SiO2/Si(001), Si atom (bonded to 2 O at 1.65 to 1.66 Å and 2 Si at 2.34 to 2.35 Å; 0.6 Å into the Si from the interface) in a stack; HSE06 ΔSCF (remark: atoms' shifts narrowly missed their lab check; one small model of the interface; the frozen core made Si's shifts 12% too large in test molecules); core-level Si 2p binding-energy shift (relative to the mean line inside the Si) 1.92 eV